OH-terminated m-HfO2(001) (7.6 bridging OH nm⁻²), surface Hf atom (bonded to 6 O, and to F of the adsorbate; 1.2 Å below the adsorbate-free surface's top heavy atom) beside intact adsorbed SiF4, coverage 0.95 per nm² by PBEsol ΔSCF on r2SCAN+rVV10 geometries (remark: its lab check passed, but had no case like this; less sure for a transition metal in a compound) => Hf 4f7/2 binding energy shift relative to the substrate peak 0.35 eV